Formula  Symmetry  Case  Theory  Result
Rb3Na2Br5  I4/mmm  at p = 4 GPa  SevenNet-l3i5 (machine-learned potential)  volume 31.2 Å3/atom
ZrTi3Si4  Pm  +2% biaxial strain in the (100) plane  DFT (LDA)  theoretical bandgap energy 0.00 eV
MnFeNi6  P4/mmm  -0.8% biaxial strain in the (001) plane  PET-OMat-S (machine-learned potential)  volume 11.1 Å3/atom
Mn3Co2PtGe6  Cmmm  -  optB88-vdW  net spin moment 0.43 μB/atom
MgZn2O3  Cm  +1.6% uniaxial strain along [100]  DFT-PBE  largest Mg–ligand distance in the first coordination shell 2.002 Å; average Poisson strain -0.529 %
ScGa2AlO6  Cm  (100) in-plane biaxial strain of +1.5%  MACE-MPA-0 (machine-learned potential)  volume 10.9 Å3/atom
YGaAl2N4  P-42m  at the lattice parameters of ScGaAl2N4  PET-OMat-S (machine-learned potential)  frequency of the lowest Γ-point optical mode (negative values denote imaginary frequencies) 151.3 cm⁻¹
MnFe2CoNi8  C2/m  -  DFT-PBE  shortest Mn nearest-neighbour distance 2.501 Å; largest Mn–ligand distance in the first coordination shell 2.528 Å